Computed values

formula; case; theory; remark; overall reaction energy per atom removed [eV]
β-ZrF4(100) plus one ZrF4 formula unit; reaction Zr* + 4 F* + 4 HCl(g) → ZrCl4(g) + 4 HF(g) at the added Zr atom (originally bonded to 6 F), lateral cell area of 1.54 nm²; rev-vdW-DF2//r2SCAN+rVV10; r2SCAN+rVV10 missed its lab check on which materials etch; 2.22